## LaNiCu2 (R3m, #160)
TASK results
density of states within about 0.2 eV of the Fermi level: 0.436 states/eV per atom
mean Fermi velocity: 4.244 10⁵ m/s

## TiNbGe2Si2 (C2, #5), uniaxial [010] strain of -2.4%, laterally clamped
optB88-vdW results
density of states within about 0.2 eV of the Fermi level: 0.322 states/eV per atom
energy relative to the unstrained cell: 6.709 meV/atom
uniaxial stress, positive in tension: -6.040 GPa

## HfTi3MoC5 (R3m, #160)
MS2 results
density of states within about 0.2 eV of the Fermi level: 0.238 states/eV per atom

## MgLa3Ce3Sn (P-4m2), +1% biaxial strain in the (110) plane
GGA-PBEsol results
density of states within about 0.2 eV of the Fermi level: 2.885 states/eV per atom
spin polarisation near the Fermi level: 40.46 %
largest spin moment on one atom: 0.820 μB
energy relative to the unstrained cell: 1.448 meV/atom
mean in-plane stress, positive in tension: 0.856 GPa

## LiSmAg2P2 (P-3m1, #164)
r2SCAN+SOC results
density of states within about 0.2 eV of the Fermi level: 0.722 states/eV per atom
largest spin moment on one atom: 5.164 μB
largest orbital moment on one atom, in size: 0.953 μB

## Ti2CrSi6 (C222), on the lattice of V2CrSi6
GGA-PBEsol results
density of states within about 0.2 eV of the Fermi level: 0.337 states/eV per atom

## Ta2Co (I4/mcm), -1% biaxial strain in the (110) plane
TM results
remark: doubtful: the average over energy may be far from the value at the Fermi level itself, and can even change the other way
density of states within about 0.2 eV of the Fermi level: 0.851 states/eV per atom

## Bi2Sb2Se3Te3 (Imm2)
AM05 results
density of states within about 0.2 eV of the Fermi level: 0.595 states/eV per atom

## HfNiSi3 (P2/m, #10), (100) in-plane biaxial strain of +1.6%
HSE06 hybrid DFT results
density of states within about 0.2 eV of the Fermi level: 0.158 states/eV per atom
energy relative to the unstrained cell: 8.036 meV/atom
mean in-plane stress, positive in tension: 5.366 GPa

## Zr3Co2Cu (P4/mmm), -0.5% biaxial strain in the (001) plane
GGA-PBEsol results
density of states within about 0.2 eV of the Fermi level: 0.981 states/eV per atom
energy relative to the unstrained cell: 0.717 meV/atom
mean in-plane stress, positive in tension: -0.912 GPa

## La3Fe2O3P2 (I4/mmm, #139), +1.5% shear deformation between [100] and [001]
GGA-PBEsol results
density of states within about 0.2 eV of the Fermi level: 0.380 states/eV per atom
energy relative to the unstrained cell: 0.628 meV/atom
shear stress: 0.926 GPa

## Ta3Ni4 (I4/mmm), -2% uniaxial strain along [100]
DFT-LDA results
density of states within about 0.2 eV of the Fermi level: 0.530 states/eV per atom

## AuCd4 (I4/mmm, #139)
GGA-PBEsol results
density of states within about 0.2 eV of the Fermi level: 0.379 states/eV per atom

## TiPtSe2Te2 (P3m1, #156), +3% uniaxial deformation along [1-100]
rev-vdW-DF2 results
density of states within about 0.2 eV of the Fermi level: 0.497 states/eV per atom
energy relative to the unstrained cell: 5.382 meV/atom
uniaxial stress, positive in tension: 2.372 GPa

## Ca2Pd2Zn (Immm, #71), +3.6% shear deformation between [010] and [100]
BLYP results
density of states within about 0.2 eV of the Fermi level: 0.413 states/eV per atom
energy relative to the unstrained cell: 2.317 meV/atom
shear stress: 1.121 GPa

## Co4NiCu5 (Cm, #8), (100) in-plane biaxial strain of +2.4%
GGA-PBEsol results
density of states within about 0.2 eV of the Fermi level: 1.031 states/eV per atom
spin polarisation near the Fermi level: -62.22 %
largest spin moment on one atom: 1.621 μB
energy relative to the unstrained cell: 11.31 meV/atom
mean in-plane stress, positive in tension: 6.746 GPa

## Hf4N3 (R-3m)
TM results
density of states within about 0.2 eV of the Fermi level: 0.365 states/eV per atom

## ordered Ti2NiSi1.5Ge0.5 (Amm2, #38), cell parameters taken from Ti4Pd2Si3Ge
LAK results
density of states within about 0.2 eV of the Fermi level: 0.487 states/eV per atom

## NbIrCo2 (Amm2)
r2SCAN-L results
density of states within about 0.2 eV of the Fermi level: 0.784 states/eV per atom

## FeIr2Co (Pmmn), +2% biaxial strain in the (001) plane, other dimensions held
r2SCAN meta-GGA results
density of states within about 0.2 eV of the Fermi level: 1.128 states/eV per atom
spin polarisation near the Fermi level: 10.93 %
largest spin moment on one atom: 3.005 μB

## AuAg2Sn4 (C2/m, #12), (001) in-plane biaxial strain of +3%
GGA-PBEsol results
density of states within about 0.2 eV of the Fermi level: 0.425 states/eV per atom
energy relative to the unstrained cell: 11.65 meV/atom
mean in-plane stress, positive in tension: 2.507 GPa

## Hf4ZnGaN2 (P-6m2, #187), +3% uniaxial deformation along [11-20]
DFT-LDA results
density of states within about 0.2 eV of the Fermi level: 0.307 states/eV per atom

## Hf2VC2N (Imm2, #44)
r2SCAN meta-GGA results
density of states within about 0.2 eV of the Fermi level: 0.393 states/eV per atom

## NiAs-type VS (P63/mmc), at 7.5 GPa
GGA-PBEsol results
density of states within about 0.2 eV of the Fermi level: 0.662 states/eV per atom
mean Fermi velocity: 4.023 10⁵ m/s

## CaCuZnGe2 (I-4m2, #119)
BEEF-vdW results
density of states within about 0.2 eV of the Fermi level: 0.207 states/eV per atom

## CrTe2 (Pnnm, #58), +1% (001) biaxial strain, out-of-plane dimension fixed
OFR2 results
remark: not the ground state
density of states within about 0.2 eV of the Fermi level: 0.524 states/eV per atom
largest spin moment on one atom: 2.615 μB

## Cu2CrCl6 (R3), on the lattice of Cu2MoCl6
vdW-DF2 results
density of states within about 0.2 eV of the Fermi level: 0.905 states/eV per atom
spin polarisation near the Fermi level: 85.06 %
largest spin moment on one atom: 2.771 μB

## Sr2Zn3Ga4Sn (P-4m2, #115)
mBEEF results
density of states within about 0.2 eV of the Fermi level: 0.331 states/eV per atom

## MoNi5Al4 (P4/mmm, #123), (001) in-plane biaxial strain of +1.5%
MS2 results
density of states within about 0.2 eV of the Fermi level: 0.639 states/eV per atom

## In3Al2P5 (R-3m)
r2SCAN meta-GGA results
density of states within about 0.2 eV of the Fermi level: 0.418 states/eV per atom

## ordered In0.5Ga1.5AsBi (Pmm2, #25), cell parameters taken from InGa3As2Sb2
SCAN results
density of states within about 0.2 eV of the Fermi level: 0.040 states/eV per atom

## WRu (Pmma)
vdW-DF3-opt1 results
density of states within about 0.2 eV of the Fermi level: 1.046 states/eV per atom
mean Fermi velocity: 3.875 10⁵ m/s